First-principles data

- Hf<sub>3</sub>S<sub>2</sub>Se<sub>8</sub>Sn<sub>2</sub> (P-3m1), neutral S vacancy (V<sub>S</sub>), 45 atoms per supercell, pure elements as reference: r²SCAN+D3(BJ) defect formation energy 1.7 eV
- As<sub>2</sub>Ba<sub>2</sub>Mn<sub>2</sub>N (C2/m): r2SCAN volumetric mass density 6.268 g cm⁻³, avg. NN distance r<sub>NN</sub> 2.261 angstrom, average distance from Mn to the nearest atom 1.762 angstrom
- (100)-oriented AuCuZr surface (I4mm), t<sub>film</sub> = 5.1 Å: HSE06 (remark: doubtful: it includes the strain energy of another functional's geometry) surface energy γ 1.9 J/m²
- In4Al3P4As3 (Cm), Ge substituting for P (site 3 of 4), 1 in 12: HSE06 (remark: doubtful: it includes the strain energy of another functional's geometry) substitution energy 2.1 eV
- (11-20)-oriented AuC<sub>2</sub>GaTi<sub>4</sub> surface (P-6m2), t<sub>film</sub> = 4.6 Å: MACE-MPA-0 (machine-learned potential) surface energy γ 2.1 J/m²
- Al<sub>2</sub>CoNi<sub>2</sub>, film, in (001) orientation,, thickness t ≈ 7 Å (ordered-cell indices), Ag substitution at the outermost Ni sites: HSE06 density of states within about 0.2 eV of the Fermi energy 0.224 states/eV per atom, spin polarization near the Fermi level 15.65 %, maximum site-projected spin moment 0.779 μB
- (010)-oriented Mg<sub>2</sub>Se<sub>3</sub>TeZn<sub>2</sub> surface (Cm), t<sub>film</sub> = 6.3 Å: HSE06 avg. NN distance r<sub>NN</sub> 2.481 angstrom, vertical distance between the film's topmost and bottommost nuclei 4.743 angstrom, shortest interatomic distance d<sub>min</sub> 2.381 angstrom
- Hf<sub>2</sub>S<sub>4</sub>Se<sub>2</sub>Zr (C2), isolated sheet, 2L: r2SCAN electron affinity χ 5.1 eV
- CuAl2-type FeGe<sub>2</sub>: PBEsol+DMFT long-time d-shell moment in the paramagnet (maximum over sites) 0.925 μB, largest instantaneous d-electron local moment 1.892 μB
- NbPtS<sub>3</sub>Te (Pm): rVV10 incompressibility 49 GPa
- rock salt CrN, Al dopant on a Cr site (Al<sub>Cr</sub>), 25% Al-doped: PBEsol (remark: not the ground state) density of states within about 0.4 eV of the Fermi energy 0.710 states/eV per atom, spin polarization near the Fermi level 70.45 %, net μ<sub>spin</sub> per cell 7.535 μB, maximum site-projected spin moment 2.190 μB
- Ga<sub>5</sub>Zr<sub>3</sub> (Cmcm), Na dopant on a Zr site (Na<sub>Zr</sub>) (9-fold site), site fraction 1/12: r²SCAN+SOC (remark: doubtful: it includes the strain energy of another functional's geometry) substitution energy 2.4 eV